[rev-vdW-DF2] α-cristobalite SiO2(101) with 4.9 single silanols per nm², band of the Hf-O stretch of OH bonded to Hf (the 3rd highest in wavenumber of 3 such; 2 modes per cell) at the reacting site after the step O-HfCl(OH)2* + H2O → O-Hf(OH)3* + HCl (earlier: HfCl4 binds at O-H and loses Cl as HCl, then H2O replaces the grafted group's Cl with OH, releasing HCl (twice)), 1.6 nm² cell (remark: not checked against measurements; the product may have lower forms; less sure, as it couples to atoms that were held): IR intensity per cell from the dynamic dipole normal to the surface = 8.2 km/mol
[HSE] hafnium(IV) oxide (HfO₂) in Pca2₁, no. 29, Si–Ti complex (SiHf–TiHf), charge +1, spin 1/2, about C1 symmetry, nucleus: Hf with 7 O at 2.08 to 2.25 Å, 3.64 Å from the atom with the most spin (remark: a lower, rearranged state exists; the electron may be partly the host's own; the isotropic part lacks core polarization): ¹⁷⁷Hf A-tensor eigenvalue of smallest magnitude = -6.48 MHz, hafnium-177 hyperfine interaction tensor eigenvalue with the middle absolute value = -6.92 MHz, largest-magnitude principal value of the ¹⁷⁷Hf hyperfine tensor = -7.20 MHz
[r²SCAN] Cl substituting for Mo at the coincidence interface of tetragonal MoSi2(110) with TiN(001), substituting on the most open Mo site, one solute atom per 1.06 nm², matched at 6:12 surface cells, rotated by 1.7°, TiN strained by 2.7% and -3.8% (remark: not checked against measurements; an idealized interface, with no sites tried inside the TiN; the solute relaxes over 1 Å off that site): segregation energy E_seg (zero: solute substituting in bulk MoSi₂, negative: bound) = -4.69 eV